{"compound": "barium silver indium selenide BaAgInSe3", "space_group": "Cmcm, No. 63", "system": "neutral V_Ag defect", "method": "r2SCAN+rVV10", "total magnetic moment difference (cell with one vacancy minus perfect cell) [μ_B]": 0.00}
{"compound": "BeCdSiTe4", "space_group": "I-4, No. 82", "system": "H_i defect", "method": "r2SCAN+rVV10, against HSE06's band edges", "depth of the donor charge transition level from the CBM [eV]": 0.97, "acceptor level above the VBM [eV]": 1.09, "deepest defect energy level (above the VBM or below the CBM, whichever is closer) [eV]": 0.97, "ΔE_form(H_i, q = +1) at the VBM [eV]": 0.74}
{"compound": "Hf18C14Bi6NI", "space_group": "P31m", "method": "DFT-r2SCAN", "magnetic moment per atom [μB per atom]": 0.00}
{"compound": "lithium zinc aluminum arsenide LiZnAlAs2", "space_group": "P-4m2, No. 115", "method": "DFT-HSE06", "E_form [eV per atom]": -0.56}
{"compound": "TiW2Au", "space_group": "P4/nmm", "method": "DFT-r2SCAN", "V/N [Å³ per atom]": 16.2}
{"compound": "La-Ru-Ga compound La6RuGa2", "space_group": "P-62m, No. 189", "system": "(21-30) surface", "method": "DFT-r2SCAN", "surface energy σ [J/m^2]": 0.83}
{"compound": "IrHf2ScGeAs", "space_group": "Pmmn, No. 59", "method": "DFT-r2SCAN", "theoretical density [g/cm³]": 10.71, "decomposition energy ΔEd (compound minus competing phases) [meV/atom]": 22, "cohesive energy per atom [eV per atom]": 6.22, "total density of states (TDOS) at EF [per eV per atom]": 0.31}
{"compound": "cesium scandium zirconium telluride CsSc2ZrTe2", "space_group": "P4/mmm, No. 123", "method": "DFT-r2SCAN", "maximum local magnetic moment [μ_B]": 0.96, "μ0M [T]": 0.00, "lowest energy among non-FM spin configurations, referenced to FM [meV per magnetic atom]": -211}